[GGA-PBEsol] hexagonal Gd2O2S(11-20), 7.6 Å thick: mean distance to the closest neighbouring atom = 2.304 Å, slab thickness d between the centres of the outermost atoms = 5.909 Å, shortest nearest-neighbor distance = 2.156 Å
[r2SCAN meta-GGA] CrNbN(101) (P4/nmm), 8.3 Å thick: mean distance to the closest neighbouring atom = 2.039 Å, slab thickness d between the centres of the outermost atoms = 7.523 Å, shortest nearest-neighbor distance = 1.923 Å
[GGA-PBEsol] CeC2, (110) film, about 10 Å thick, with La for the outermost Ce: mean distance to the closest neighbouring atom = 1.693 Å, thickness excluding van der Waals radii = 8.210 Å, nearest-neighbour separation between a substitutional atom and the host film = 2.496 Å
[HSE06 hybrid DFT] ScYO4(010) (Cm), 3.5 Å thick: mean distance to the closest neighbouring atom = 1.831 Å, slab thickness d between the centres of the outermost atoms = 2.074 Å, shortest nearest-neighbor distance = 1.448 Å
[GGA-PBEsol] ULiN2(001) (I41/amd), 8.3 Å thick: mean distance to the closest neighbouring atom = 2.181 Å, slab thickness d between the centres of the outermost atoms = 5.572 Å, shortest nearest-neighbor distance = 2.164 Å
[r2SCAN meta-GGA] Zn2La3(101) (I4/mmm), 3.7 Å thick: mean distance to the closest neighbouring atom = 3.094 Å, slab thickness d between the centres of the outermost atoms = 2.746 Å, shortest nearest-neighbor distance = 3.062 Å
[GGA-PBEsol] Cu2Ce2Mg(100) (P4/mbm), 7.7 Å thick: mean distance to the closest neighbouring atom = 2.728 Å, slab thickness d between the centres of the outermost atoms = 6.349 Å, shortest nearest-neighbor distance = 2.593 Å
[r2SCAN meta-GGA] Cu5Rh(010) (C2/m), 5.4 Å thick: mean distance to the closest neighbouring atom = 2.498 Å, slab thickness d between the centres of the outermost atoms = 3.801 Å, shortest nearest-neighbor distance = 2.481 Å
[r2SCAN meta-GGA] Ga2PtMg6(10-10) (P-62m), 20.1 Å thick: mean distance to the closest neighbouring atom = 2.770 Å, slab thickness d between the centres of the outermost atoms = 18.10 Å, shortest nearest-neighbor distance = 2.647 Å
[HSE06 hybrid DFT] Ga4InP4As(11-20) (R3m), 5.9 Å thick: mean distance to the closest neighbouring atom = 2.371 Å, slab thickness d between the centres of the outermost atoms = 4.638 Å, shortest nearest-neighbor distance = 2.324 Å
[r2SCAN meta-GGA] FeCo3Ni3 (P63/m), (0001) surface, 10.0 Å film: mean distance to the closest neighbouring atom = 2.421 Å, slab thickness d between the centres of the outermost atoms = 8.074 Å, shortest nearest-neighbor distance = 2.380 Å
[HSE06 hybrid DFT] CdSr2As2(100) (Cmc21), 6.6 Å thick: mean distance to the closest neighbouring atom = 2.808 Å, slab thickness d between the centres of the outermost atoms = 5.053 Å, shortest nearest-neighbor distance = 2.590 Å
[r2SCAN meta-GGA] SrPt2Zn4 (P42/mnm), (001) surface, 10.3 Å film: mean distance to the closest neighbouring atom = 2.618 Å, slab thickness d between the centres of the outermost atoms = 8.561 Å, shortest nearest-neighbor distance = 2.529 Å
[HSE06 hybrid DFT] MnHfO4(010) (P2/c), 15.4 Å thick (remark: not the ground state): mean distance to the closest neighbouring atom = 1.879 Å, slab thickness d between the centres of the outermost atoms = 14.61 Å, shortest nearest-neighbor distance = 1.797 Å
[GGA-PBEsol] TaW4Mo4, (100) film, about 10 Å thick (on the ordered crystal's own axes), with Ti for the outermost Mo: mean distance to the closest neighbouring atom = 2.682 Å, thickness excluding van der Waals radii = 7.886 Å, nearest-neighbour separation between a substitutional atom and the host film = 2.692 Å
[GGA-PBEsol] Sn2InTe4(110) (I-42d), 11.1 Å thick: mean distance to the closest neighbouring atom = 2.854 Å, slab thickness d between the centres of the outermost atoms = 10.30 Å, shortest nearest-neighbor distance = 2.801 Å